{"compound": "alpha-quartz silicon dioxide", "system": "pair made of As at the Si position and an O-site vacancy, spin-polarized, total moment 1 μB at charge state +2 and 0 μB at charge state +1, not the lowest-energy structure but a metastable one at charge state +2", "method": "HISS", "remark": "such values missed their lab check", "vertical emission energy for radiative electron capture at charge state +2 [eV]": 6.24, "vertical photoionization energy for hole emission from charge state +2 [eV]": 2.73}
{"compound": "monoclinic hafnia", "system": "pair made of Sn at the Hf position and an O-site vacancy, at the O site with 3 Hf neighbors (average distance 2.08 Å), spin moment 0 μB in the +2 charge state and 1 μB in the +1 charge state, with the +2 charge state in a metastable structure", "method": "DD-r2SCAN", "remark": "one charge is never the lowest (negative U); the host also self-traps holes; such values missed their lab check", "vertical photoluminescence energy for hole capture at charge +1 [eV]": 2.08, "vertical photoionization energy for hole emission from charge state +2 [eV]": 5.14}
{"compound": "HfSiO4", "space_group": "I41/amd", "system": "Al on Si's site, net spin 1 μB at charge 0 and 0 μB at charge -1", "method": "DFT-HSE06", "remark": "the same atoms are lower as another defect; such energies were too low in their lab check", "vertical emission energy for radiative electron capture at charge state 0 [eV]": 5.24, "vertical photoionization energy for hole emission from charge state 0 [eV]": 2.00}
{"compound": "β-gallium(III) oxide", "system": "Te at the O position, O sublattice position coordinated by 3 Ga atoms, mean separation 1.91 Å, total spin magnetization 0 μB (charge state +2), 1 μB (charge state +1)", "method": "DFT-HSE06", "remark": "a lower electronic state was found; one charge is never the lowest (negative U); such energies were too low in their lab check", "vertical emission energy for radiative electron capture at charge state +2 [eV]": 0.10, "vertical photoionisation energy for electron release from charge state +1 [eV]": 3.67}
{"compound": "Si (silicon)", "system": "pair made of substitutional Se and an O interstitial defect, total spin moment of 1 μB in the +1 charge state and 0 μB in the 0 charge state", "method": "HISS", "remark": "such values missed their lab check", "vertical emission energy for radiative electron capture at charge state +1 [eV]": 0.09, "vertical photoionisation energy for electron release from charge state 0 [eV]": 0.19, "vertical photoluminescence energy for hole capture at charge 0 [eV]": 1.23, "vertical photoionization energy for hole emission from charge state +1 [eV]": 1.33}
{"compound": "zinc-blende SiGe", "space_group": "F-43m", "system": "interstitial Si, an ordered alloy, net spin 0 μB at charge +2 and 1 μB at charge +1", "method": "HISS", "remark": "it has rearranged away from the named sites; one charge is never the lowest (negative U); such values missed their lab check", "vertical emission energy for radiative electron capture at charge state +2 [eV]": 0.33, "vertical photoionization energy for hole emission from charge state +2 [eV]": 1.02}
{"compound": "β-Si3N4", "space_group": "P63/m", "system": "Au on Si's site, net spin 1 μB at charge -2 and 0 μB at charge -3", "method": "DD-r2SCAN", "remark": "such values missed their lab check", "vertical emission energy for radiative electron capture at charge state -2 [eV]": 2.06, "vertical photoionisation energy for electron release from charge state -3 [eV]": 3.98, "vertical photoluminescence energy for hole capture at charge -3 [eV]": 2.97, "vertical photoionization energy for hole emission from charge state -2 [eV]": 4.89}
{"compound": "bixbyite In2O3", "space_group": "Ia-3", "system": "Fe on In's site, on the In site with 6 O neighbours at a mean 2.18 Å, net spin 3 μB at charge +2 and 4 μB at charge +1, in a metastable form at charge +1", "method": "DFT-HSE06", "remark": "a lower electronic state was found; such energies were too low in their lab check", "vertical emission energy for radiative electron capture at charge state +2 [eV]": 1.13}
{"compound": "wurtzite GaN", "space_group": "P63mc", "system": "interstitial W, net spin 0 μB at charge +6 and 1 μB at charge +5, in a metastable form at charge +5", "method": "DFT-HSE06", "remark": "the same atoms are lower as another defect; an unsure charge correction; such energies were too low in their lab check", "vertical emission energy for radiative electron capture at charge state +6 [eV]": 2.19, "vertical photoionization energy for hole emission from charge state +6 [eV]": 1.02}
{"compound": "4H-silicon carbide", "system": "pair made of Ti at the Si position and a C-site vacancy, hexagonal C site plus cubic (k) Si site, M(q = +1) = 1 μ_B, M(q = 0) = 0 μ_B", "method": "DFT-r2SCAN", "remark": "the spin is unsure; a lower electronic state was found; such energies were too low in their lab check", "vertical emission energy for radiative electron capture at charge state +1 [eV]": 1.18, "vertical photoionisation energy for electron release from charge state 0 [eV]": 2.01, "vertical photoluminescence energy for hole capture at charge 0 [eV]": 0.59, "vertical photoionization energy for hole emission from charge state +1 [eV]": 1.42}
{"compound": "monoclinic zirconium dioxide", "system": "Zr-site vacancy, spin-polarized, total moment 1 μB at charge state -1 and 0 μB at charge state -2, not the lowest-energy structure but a metastable one at charge state -1", "method": "HISS", "remark": "one charge is never the lowest (negative U); the host also self-traps holes; such values missed their lab check", "vertical photoluminescence energy for hole capture at charge -2 [eV]": 0.86, "vertical photoionization energy for hole emission from charge state -1 [eV]": 4.31}
{"compound": "InP (indium(III) phosphide)", "system": "Au at the In position, total spin moment of 1 μB in the -1 charge state and 0 μB in the -2 charge state", "method": "DFT-HSE06", "remark": "such energies were too low in their lab check", "vertical emission energy for radiative electron capture at charge state -1 [eV]": 0.37, "vertical photoionisation energy for electron release from charge state -2 [eV]": 0.65, "vertical photoluminescence energy for hole capture at charge -2 [eV]": 0.70, "vertical photoionization energy for hole emission from charge state -1 [eV]": 0.98}
{"compound": "A-type lanthana", "system": "O-site vacancy, O sublattice position coordinated by 6 La atoms, mean separation 2.73 Å, total spin magnetization 0 μB (charge state 0), 1 μB (charge state -1)", "method": "DD-r2SCAN", "remark": "one charge is never the lowest (negative U); the host also self-traps holes; such values missed their lab check", "vertical photoluminescence energy for hole capture at charge -1 [eV]": 4.54}
{"compound": "α-Al2O3", "space_group": "R-3c", "system": "Hf on Al's site, net spin 0 μB at charge +1 and 1 μB at charge 0", "method": "HISS", "remark": "such values missed their lab check", "vertical emission energy for radiative electron capture at charge state +1 [eV]": 0.85, "vertical photoionisation energy for electron release from charge state 0 [eV]": 3.16, "vertical photoluminescence energy for hole capture at charge 0 [eV]": 6.28, "vertical photoionization energy for hole emission from charge state +1 [eV]": 8.60}
{"compound": "InGaZnO4", "space_group": "P2/m", "system": "vacancy of Zn next to interstitial H, with its cations ordered, net spin 1 μB at charge +2 and 0 μB at charge +1", "method": "DFT-HSE06", "remark": "such energies were too low in their lab check", "vertical emission energy for radiative electron capture at charge state +2 [eV]": 1.57, "vertical photoionization energy for hole emission from charge state +2 [eV]": 1.45}
{"compound": "C (carbon)", "space_group": "Fd-3m", "system": "substitutional F, total spin moment of 1 μB in the 0 charge state and 2 μB in the -1 charge state", "method": "DFT-r2SCAN", "remark": "may be a broken-symmetry spin state; such energies were too low in their lab check", "vertical emission energy for radiative electron capture at charge state 0 [eV]": 1.33, "vertical photoionisation energy for electron release from charge state -1 [eV]": 1.47, "vertical photoluminescence energy for hole capture at charge -1 [eV]": 2.89, "vertical photoionization energy for hole emission from charge state 0 [eV]": 3.03}
{"compound": "AlN (aluminum nitride)", "system": "C interstitial defect, spin-polarized, total moment 1 μB at charge state -1 and 0 μB at charge state -2, not the lowest-energy structure but a metastable one at charge state -1", "method": "DFT-HSE06", "remark": "such energies were too low in their lab check", "vertical emission energy for radiative electron capture at charge state -1 [eV]": 0.36, "vertical photoionisation energy for electron release from charge state -2 [eV]": 2.25, "vertical photoluminescence energy for hole capture at charge -2 [eV]": 3.35, "vertical photoionization energy for hole emission from charge state -1 [eV]": 5.24}